{"formula": "tetragonal Na5CoSeO2", "sg": "P4/mmm", "xc": "DFT (r2SCAN)", "net moment [μB per atom]": 0.22}